Computed values

We ran GW (G0W0@r2SCAN) on TaVO4 in No. 109 and found that its computed minimum vertical gap between the valence and conduction bands is 1.24 eV and its computed band gap with SOC is 1.15 eV. When ThSe2 in No. 62 is calculated with GW (G0W0@r2SCAN), the computed minimum vertical gap between the valence and conduction bands is 1.41 eV, the computed band gap with SOC is 1.25 eV and the computed lowest direct energy gap with spin–orbit effects is 1.25 eV.